Task: estimate the rev-vdW-DF2 result for the decomposition of surface-bound Ta(CH3)3Cl2 to surface-bound Ta(CH3)2Cl2 and CH3 on silicon-terminated TaSi2(10-12).
Answer: Ta-C separation at the saddle point for the dissociating bond 3.19 Å, ν‡ (magnitude of the imaginary frequency, fixed slab) 151 1/cm, net adsorbate charge at the transition state from Bader analysis -1.18 e and ZPE(TS) − ZPE(reactant state) -0.04 eV

Q: What does rev-vdW-DF2 give for the reaction Ta(C2H5)Cl4* + H* → TaCl4* + C2H6* on Al-terminated Al3Ta(110)?
A: The Ta-C separation at the saddle point for the dissociating bond is 2.50 Å, the dTS(C-H), forming bond is 1.41 Å, the ν‡ (magnitude of the imaginary frequency, fixed slab) is 731 1/cm, the net adsorbate charge at the transition state from Bader analysis is -1.88 e and the ZPE(TS) − ZPE(reactant state) is 0.02 eV.

Task: estimate the rev-vdW-DF2 result for the conversion of Ta(CH3)3Cl2* + H* to Ta(CH3)2Cl2* + CH4* on the N termination of ε-TaN(10-11) (remark: a lower path, on which other bonds change too, may exist; a much lower path may exist).
Answer: Ta-C separation at the saddle point for the dissociating bond 2.34 Å, dTS(C-H), forming bond 1.51 Å, ν‡ (magnitude of the imaginary frequency, fixed slab) 969 1/cm, net adsorbate charge at the transition state from Bader analysis -0.49 e and ZPE(TS) − ZPE(reactant state) -0.03 eV